DFT results

Task: estimate the r²SCAN+rVV10 result for the band of the antisymmetric C-H stretch of CH3 bonded to N (mixed with the antisymmetric C-H stretch of CH3 bonded to Si; the lower in wavenumber of 2 such; one mode per cell) at the reacting site before the step O-H* + O-SiMe2(NMe2)* → (O)2SiMe2* + HNMe2 (earlier: SiMe2(NMe2)2 binds at O-H and loses NMe2 as HNMe2) on amorphous SiO2 with 4.1 OH per nm² (1.5 nm² cell) (remark: such values missed their lab check in r2SCAN+rVV10; one small patch, and a learned potential made the glass).
Answer: harmonic frequency ω 3094 cm⁻¹, Morse-corrected vibrational frequency 2967 cm⁻¹ and harmonic frequency with H replaced by D 2290 cm⁻¹